When electrons in SrBiSbO6 (P-31c) is calculated with HSE06 + SOC, the 300 K Seebeck coefficient when doped to 1e+18 carriers per cubic centimeter is -398 μV K⁻¹, the 300 K Seebeck coefficient when doped to 1e+19 carriers per cubic centimeter is -208 μV K⁻¹ and the 300 K Seebeck coefficient when doped to 1e+20 carriers per cubic centimeter is -71 μV K⁻¹. When hole transport in MoS2Se4W2 (#156) is calculated with HSE06 + SOC, the 300 K Seebeck coefficient when doped to 1e+18 carriers per cubic centimeter is 423 μV K⁻¹, the 300 K Seebeck coefficient when doped to 1e+19 carriers per cubic centimeter is 225 μV K⁻¹, the 300 K Seebeck coefficient when doped to 1e+20 carriers per cubic centimeter is 62 μV K⁻¹ and the 300 K Seebeck coefficient when doped to 1e+21 carriers per cubic centimeter is 28 μV K⁻¹. We ran HSE06 + SOC on hole transport in Ca3Cu2P4Zn2 (#164) and found that its 300 K Seebeck coefficient when doped to 1e+18 carriers per cubic centimeter is 434 μV K⁻¹, its 300 K Seebeck coefficient when doped to 1e+19 carriers per cubic centimeter is 242 μV K⁻¹ and its 300 K Seebeck coefficient when doped to 1e+20 carriers per cubic centimeter is 77 μV K⁻¹. When electrons in BeSO4 (I-4) is calculated with HSE06 + SOC, the 300 K Seebeck coefficient when doped to 1e+18 carriers per cubic centimeter is -424 μV K⁻¹, the 300 K Seebeck coefficient when doped to 1e+19 carriers per cubic centimeter is -232 μV K⁻¹ and the 300 K Seebeck coefficient when doped to 1e+20 carriers per cubic centimeter is -79 μV K⁻¹.